[HSE06 ΔSCF] nitrided SiO2 on the (11-20) face of 4H-SiC, N atom (bonded to 3 Si at 1.73 to 1.89 Å; 1.9 Å from the defect's centre; 0.9 Å into the 4H-SiC from the interface) at a Si dangling bond (backed by two C and one N) (charge -1; 0.4 Å into the 4H-SiC from the interface) in a stack (remark: atoms' shifts narrowly missed their lab check; one small model of the interface): core-level N 1s binding energy (from the valence band maximum of 4H-SiC, calibrated to one measured line) = 394.75 eV
[ωB97M-V//ωB97X-D3(BJ)] the gas-phase dissociative electron attachment e⁻ + Re(NH2) → Re + NH2⁻ (remark: not checked against measurements): thermochemical threshold energy at 0 K = 1.97 eV
[ωB97X-D3(BJ)] gaseous W(PF3)⁻, doublet, anion of: (trifluorophosphine)tungsten (remark: a ground state's spin is unsure): Hirshfeld charge on the W atom = -0.43 e, Hirshfeld charge on the trifluorophosphine ligand = -0.57 e, Hirshfeld spin population on the W atom = 1.04, Hirshfeld spin population on the trifluorophosphine ligand = -0.04
[PBE0-D3(BJ)] gas-phase reaction W(NtBu)2(NMe2)2 + NH3 → W(NtBu)2(NH2)(NMe2) + HNMe2: magnitude of the transition state's imaginary frequency = 1231 cm-1, N-H distance in the transition state (breaking bond) = 1.271 Å, W-N distance in the transition state (breaking bond) = 2.226 Å, N-H distance in the transition state (forming bond) = 1.293 Å, W-N distance in the transition state (forming bond) = 2.237 Å
[ωB97M-V/SMD//B3LYP-D4] the aqueous cleavage of the Ge-O bond of Ge(OH)3-OGe(OH)3 (a cluster model of GeO2) by NH3, 3 further explicit waters, etchant at 1 mol/L, associative path (remark: this method missed its lab check; the change with temperature is unreliable): Gibbs energy barrier at 80 °C (largest rise from the reactants or any minimum reached first) = 70.6 kJ/mol, log10 of the Eyring rate per bond in s⁻¹ (80 °C, 1 mol/L of etchant) = 2.4
[B2GP-PLYP-D3(BJ)//ωB97X-D3(BJ)] process WSF(g) + e⁻ → WS(g) + F⁺(g) + 2e⁻ (remark: not checked against measurements; a ground state's spin is unsure; spin-contaminated): thermochemical threshold energy at 0 K = 23.32 eV
[rev-vdW-DF2] amorphous SiO2 surface with 4.1 OH groups per nm², band of the Si-O stretch of OH bonded to Si (mixed with the motion of the slab's own bonds; 4 modes per cell) at the reacting site before the step O-H* + SiMe3(NMe2) → O-SiMe2(NMe2)* + CH4, A_cell = 1.5 nm² (remark: one small patch, and a learned potential made the glass): mean length of the stretching bonds = 1.633 Å
[HSE06 on r²SCAN geometries] heavily As-doped 4H-SiC (P6_3mc) with 6.25% substitution on the Si sublattice (3.0×10²¹ cm⁻³), periodic neutral impurity centers of 3m symmetry, pseudo-cubic site with a first shell of 4 C, pristine r2SCAN lattice vectors, non-SOC calculation (remark: not checked against measurements; another form is close in energy, and other methods may prefer it): Fermi level above the conduction band edge (undoped host with as many electrons in jellium) = 0.561 eV
[r²SCAN+rVV10] single Pd atom on free-standing 1L 1H-MoS2 with one S vacancy in the upper face at ε = +4% (biaxial tension) (remark: this method missed its lab check): binding energy (at its deepest site, against the free atom, positive if bound) = 4.85 eV, energy relative to the free atom (at the transition state for passing through) = -1.16 eV, energy relative to bulk Pd (at its deepest site) = -0.42 eV, energy relative to bulk Pd (at the transition state for passing through) = 3.28 eV, energy relative to an adatom on the pristine sheet (at its deepest site) = -1.97 eV, energy relative to an adatom on the pristine sheet (at the transition state for passing through) = 1.73 eV
[CCSD(T)//ωB97X-D3(BJ)] gas-phase ion-pair formation e⁻ + Ge2H4 → GeH2⁺ (as loosely held pieces) + GeH2⁻ + e⁻, parent molecule: digermene (remark: not checked against measurements): thermochemical threshold energy at 0 K = 9.73 eV
[rev-vdW-DF2 on r²SCAN+rVV10 geometries] fluorosilicate glass (SiOF) with 7% F (modelled as Si36F8O68), reaction Si-O + NH3 → Si-NH2 + H-O of one molecule with one Si-O bond, lowest found in a search over such bonds (remark: the same calculation in r2SCAN+rVV10 missed its lab check on reaction energies; the glass is a bond-switching model): reaction energy (from the free gas and the empty glass, negative if favourable) = -0.09 eV
[RPBE] As on the Si site at the Σ11 (113)[1-10] symmetric tilt grain boundary in fluorite NiSi2, A = 0.72 nm² per solute (remark: not checked against measurements): Rice-Wang change in the work of separation per solute atom (negative if embrittling) (solute left where the cleavage finds it) = -0.82 eV